| crystal | space group | case | method | result |
|---|---|---|---|---|
| monoclinic PtSiSb | No. 14 | temperature: 300 | Boltzmann equation in r2SCAN | orientation-averaged phonon thermal conductivity at 300 K from r²SCAN Boltzmann transport calculations 20.48 W m-1 K-1; off-diagonal share of the lattice thermal conductivity at 300 K from r2SCAN Boltzmann transport 0.0 % |
| RbIrS2 | R-3m | temperature: 300 | Boltzmann equation in r2SCAN | orientation-averaged phonon thermal conductivity at 300 K from r²SCAN Boltzmann transport calculations 10.78 W m-1 K-1 |
| orthorhombic TaO₂I | No. 63 | temperature: 300 | Boltzmann equation in r2SCAN+rVV10 | orientation-averaged phonon thermal conductivity at 300 K from r²SCAN Boltzmann transport calculations 12.59 W m-1 K-1 |
| monoclinic ZnBeB₂O₅ | No. 14 | temperature: 300 | Boltzmann equation in r2SCAN | orientation-averaged phonon thermal conductivity at 300 K from r²SCAN Boltzmann transport calculations 7.98 W m-1 K-1; minimum over directions of the r2SCAN lattice thermal conductivity (LTC) at 300 K 6.58 W m-1 K-1; lattice thermal conductivity anisotropy κ_max/κ_min at 300 K (r2SCAN) 1.5; r2SCAN average phonon linewidth-to-frequency ratio at 300 K 1.3 %; off-diagonal share of the lattice thermal conductivity at 300 K from r2SCAN Boltzmann transport 5 % |
| orthorhombic Na₂CuP | No. 63 | temperature: 300 | Boltzmann equation in r2SCAN | orientation-averaged phonon thermal conductivity at 300 K from r²SCAN Boltzmann transport calculations 3.04 W m-1 K-1; minimum over directions of the r2SCAN lattice thermal conductivity (LTC) at 300 K 2.46 W m-1 K-1; lattice thermal conductivity anisotropy κ_max/κ_min at 300 K (r2SCAN) 1.6; r2SCAN average phonon linewidth-to-frequency ratio at 300 K 2.6 %; off-diagonal share of the lattice thermal conductivity at 300 K from r2SCAN Boltzmann transport 7 % |
| tetragonal LaBi₂O₄I | No. 123 | temperature: 300 | Boltzmann equation in r2SCAN | orientation-averaged phonon thermal conductivity at 300 K from r²SCAN Boltzmann transport calculations 4.90 W m-1 K-1 |
| trigonal Sn₃Se₂S₄ | No. 164 | temperature: 300 | Boltzmann equation in r2SCAN+rVV10 | orientation-averaged phonon thermal conductivity at 300 K from r²SCAN Boltzmann transport calculations 8.24 W m-1 K-1; smallest principal value of the lattice thermal conductivity tensor at 300 K from the Boltzmann transport equation with r²SCAN 0.50 W m-1 K-1; lattice thermal conductivity anisotropy ratio κ_max/κ_min at 300 K (BTE, r2SCAN) 24.10; mean fractional phonon linewidth at T = 300 K from r²SCAN Boltzmann transport calculations 1.9 %; off-diagonal share of the lattice thermal conductivity at 300 K from r2SCAN Boltzmann transport 2 % |
| CaB2C2 | I4/mcm | - | Boltzmann equation in r2SCAN | orientation-averaged phonon thermal conductivity at 300 K from r²SCAN Boltzmann transport calculations 34.94 W m-1 K-1 |